Computed values

crystal  symmetry  system  observed  method  calculated E_gap [eV]
rhombohedral CdZn2TeO6  R3  -  -  hybrid DFT (HSE06)  2.87
La2Al2O2Se3S  Pmc21  -  -  HISS  2.89
Nb  R-3m  -  Nb (Im-3m): band gap = 0 eV (a metal, no gap)  PBEsol+DMFT  0.00
NaSrAs  F-43m  on the lattice of NaSrP  -  r²SCANh  2.44